crystal  symmetry  system  method  remark  highest zone-center phonon frequency [cm⁻¹]
BiIn₂P  R3m  -  r²SCAN  doubtful: differences from other cells or methods may come from unequal k-meshes, smearings or other settings; without LO-TO splitting  308
AgSr₂  Pnnm  at 2 GPa  AM05  without LO-TO splitting  159